{"formula": "Y,Ge-codoped m-HfO2 (P21/c), 12.5% Y and 6.25% Ge per cation site, compensating V_O on 3.12% of O sites", "case": "stress-free, one quasi-random Hf26Y4Ge2O62 cell", "xc": "PBEsol", "remark": "not checked against measurements", "shortest cell edge in the pseudocubic setting [Å]": 5.151, "median of the three pseudocubic lattice parameters [Å]": 5.175, "longest cell edge in the pseudocubic setting [Å]": 5.281}
{"formula": "silicon-doped ZrO2 in the polar Pca2_1 phase, Si on 6.25% of cation sites", "case": "clamped to the polar phase's (001) plane at +1% biaxial strain, in its own lowest orientation, one quasi-random Zr30Si2O64 cell", "xc": "PBEsol", "remark": "not checked against measurements; the best-oriented polar phase is strongly distorted", "shortest cell edge in the pseudocubic setting [Å]": 5.009, "median of the three pseudocubic lattice parameters [Å]": 5.089, "longest cell edge in the pseudocubic setting [Å]": 5.343}
{"formula": "tetragonal (P42/nmc) ZrO2 with uncompensated O vacancies on 1.56% of the O sites", "case": "clamped to the polar phase's (111) plane at -2% biaxial strain, in its own lowest orientation, Zr32O63 cell", "xc": "LDA", "remark": "not checked against measurements", "shortest cell edge in the pseudocubic setting [Å]": 5.006, "median of the three pseudocubic lattice parameters [Å]": 5.007, "longest cell edge in the pseudocubic setting [Å]": 5.107}
{"formula": "Zn-doped antipolar orthorhombic Pbca Hf0.5Zr0.5O2 with 6.25% Zn on the cation sites and 3.12% charge-compensating O vacancies on the O sites", "case": "stress-free, one quasi-random Hf15Zr15Zn2O62 cell", "xc": "r2SCAN+rVV10", "remark": "not checked against measurements", "shortest cell edge in the pseudocubic setting [Å]": 5.004, "median of the three pseudocubic lattice parameters [Å]": 5.084, "longest cell edge in the pseudocubic setting [Å]": 5.224}
{"formula": "antipolar HfO2, orthorhombic, SG 61 (Pbca)", "case": "clamped to the polar phase's (101) plane at -3% biaxial strain, in its own lowest orientation", "xc": "r²SCAN", "remark": "not checked against measurements", "shortest cell edge in the pseudocubic setting [Å]": 4.879, "median of the three pseudocubic lattice parameters [Å]": 5.048, "longest cell edge in the pseudocubic setting [Å]": 5.224}
{"formula": "non-polar orthorhombic (Pbcn) Hf0.5Zr0.5O2 with S on 3.12% of the anion sites", "case": "stress-free, one quasi-random Hf16Zr16O62S2 cell", "xc": "r2SCAN+rVV10", "remark": "not checked against measurements", "shortest cell edge in the pseudocubic setting [Å]": 4.997, "median of the three pseudocubic lattice parameters [Å]": 5.225, "longest cell edge in the pseudocubic setting [Å]": 5.698}
{"formula": "La/Ge co-doped Hf0.5Zr0.5O2 (6.25/3.12 cat.%, antipolar o-phase, Pbca) with 1.56% of its O sites vacant for charge balance", "case": "stress-free, one quasi-random Zr15Hf14La2GeO63 cell", "xc": "r2SCAN+rVV10", "remark": "not checked against measurements", "shortest cell edge in the pseudocubic setting [Å]": 5.040, "median of the three pseudocubic lattice parameters [Å]": 5.101, "longest cell edge in the pseudocubic setting [Å]": 5.249}
{"formula": "Al,Ge-codoped m-ZrO2 (P21/c), 12.5% Al and 6.25% Ge per cation site, compensating V_O on 3.12% of O sites", "case": "stress-free, one quasi-random Zr26Al4Ge2O62 cell", "xc": "PBEsol", "remark": "not checked against measurements", "shortest cell edge in the pseudocubic setting [Å]": 5.092, "median of the three pseudocubic lattice parameters [Å]": 5.119, "longest cell edge in the pseudocubic setting [Å]": 5.282}